First-principles data

At the r2SCAN+rVV10 level, PdVO4 in I41md shows a density of 6.03 g/cm³, an energy above competing phases of 60 meV/atom and a cohesive energy of 5.09 eV/atom. According to r2SCAN+rVV10, AuBa2N in Pbcm has a density of 7.85 g/cm³, an energy above competing phases of 15 meV/atom, a cohesive energy of 3.97 eV/atom and a states at Fermi level of 0.00 per eV per atom. According to GGA-PBE, RhGeS in P21/c has a density of 6.83 g/cm³, an energy above competing phases of -7 meV/atom and a cohesive energy of 4.72 eV/atom. At the r²SCAN level, Al2Cr2S5 in P1 shows a density of 2.97 g/cm³. In experiments on ZnAl2S4 (wurtzite, P63mc), the density is 2.65 g/cm³ (experimental density). According to r²SCAN, ZnAl2S4 (zinc aluminum sulfide) in I-4 has a density of 2.82 g/cm³, an energy above competing phases of -23 meV/atom and a cohesive energy of 4.12 eV/atom. According to r2SCAN+rVV10, S10Se2 in Pnnm has a density of 2.50 g/cm³, an energy above competing phases of 28 meV/atom and a cohesive energy of 2.99 eV/atom. At the r²SCAN level, AgN2O4 in C2/m shows a density of 3.20 g/cm³, an energy above competing phases of 106 meV/atom and a cohesive energy of 3.55 eV/atom. Experiment gives CaC2 (tetragonal, I4/mmm) a density of 2.22 g/cm³ (298 K). At the GGA-PBE level, CaC2 (calcium acetylide) in Pa-3 shows a density of 2.12 g/cm³, an energy above competing phases of 89 meV/atom and a cohesive energy of 5.81 eV/atom. At the GGA-PBE level, Ni7RhV2 in Pm shows a density of 8.85 g/cm³, an energy above competing phases of 49 meV/atom, a cohesive energy of 5.15 eV/atom and a states at Fermi level of 1.60 per eV per atom. According to r²SCAN, AlB2Be2 in P6_3/mmc has a density of 2.45 g/cm³, an energy above competing phases of 78 meV/atom, a cohesive energy of 4.69 eV/atom and a states at Fermi level of 0.13 per eV per atom. At the r²SCAN level, B2F8NaRb in P-3 shows a density of 2.63 g/cm³, an energy above competing phases of 8 meV/atom and a cohesive energy of 4.94 eV/atom. In the lab, YS (Fm-3m) shows a density of 4.95 g/cm³ (cubic, theoretical density). At the r²SCAN level, rock-salt yttrium monosulphide shows a density of 4.76 g/cm³, an energy above competing phases of -28 meV/atom, a cohesive energy of 5.80 eV/atom and a states at Fermi level of 0.45 per eV per atom.